Simulation summary

CeRuAsO (100) surface in No. 129, 8.1-Å-thick slab
functional: PBEsol
density of states within about 0.2 eV of the Fermi energy: 1.661 states/eV per atom
spin polarization near EF: 63.10 %
largest single-site spin moment (m_max): 0.464 Bohr magnetons

ordered Hf0.4Zr0.6Se1.4Te0.6 in No. 8, isolated sheet, 1-layer
functional: rVV10
density of states within about 0.2 eV of the Fermi energy: 0.213 states/eV per atom

In7AlP7As in Pm, neutral In vacancy (site 4 of 7), 32-atom cell
functional: MVS
remark: doubtful: the moment doesn't fit the electron count, so bands are partly filled on this k-mesh
net spin magnetization integrated over the cell: 1.454 Bohr magnetons
largest single-site spin moment (m_max): 0.267 Bohr magnetons

UHg2 (11-20) surface in No. 191, 10.1-Å-thick slab
functional: MS-B86bl
remark: doubtful: it includes the strain energy of another functional's geometry
surface energy γ: 0.9 J m⁻²

NiPS (110) surface in No. 14, 7.7-Å-thick slab
functional: r2SCAN
density of states within about 0.2 eV of the Fermi energy: 0.417 states/eV per atom

MnAu2Ga in Fm-3m, Cd substituting for Ga, 1 in 8
functional: WC
density of states within about 0.4 eV of the Fermi energy: 0.425 states/eV per atom
spin polarization near EF: -21.45 %
net spin magnetization integrated over the cell: 32.12 Bohr magnetons
largest single-site spin moment (m_max): 3.896 Bohr magnetons

VW2CN2 in No. 187, neutral N antisite on the C site (N_C), simulation box of 24 atoms
functional: PBEsol+DMFT
largest local d moment surviving at long times in the paramagnet: 0.189 Bohr magnetons
largest unscreened (instantaneous) d-shell local moment: 1.722 Bohr magnetons

ordered Mg0.5Cd0.5ZnSiO4 in No. 6
functional: r2SCAN
enthalpy of formation: -2.3 eV per atom

TiPdIn, (10-10) thin film, thickness: approx. 8 Å
functional: TM
work function Φ: 4.8 eV

V2Mo in No. 139
functional: r2SCAN
density of states within about 0.2 eV of the Fermi energy: 1.179 states/eV per atom
mean Fermi velocity ⟨vF⟩: 4.011 10⁵ m/s

TiBi2, (101) thin film, thickness: approx. 9 Å
functional: r2SCAN
density of states within about 0.2 eV of the Fermi energy: 0.701 states/eV per atom

SnSiO3 in No. 148, neutral native Sn interstitial (Sn_i), pure-element reservoirs, 30-atom supercell
functional: HSE06
remark: doubtful: it includes the strain energy of another functional's geometry
formation energy: 2.7 eV